DFT results

At the DFT-r2SCAN level, a neutral missing In atom (v_In) (site 2 of 2) in ordered In0.75Al0.25Sb in Amm2, #38 (32 atoms per supercell) shows an average outward relaxation of the first-neighbor shell around the defect of -0.344 Å and a displacement d_max of the most displaced host atom of 0.568 Å. According to DFT-r2SCAN, the orthorhombic CaVO3(100) surface (10.6 Å thick layer) has a WF of 4.1 eV. According to DFT-PBEsol, a (100) surface slab of LaPtRhGe2 (thickness t ≈ 8 Å (ordered-cell indices), Ni substitution at the outermost Pt sites) has a WF of 4.0 eV. At the vdW-DF-cx level, a sheet of PbCdI4 in C2/m (2 layers) shows a hole effective mass (harmonic mean over directions) of 0.792 m0.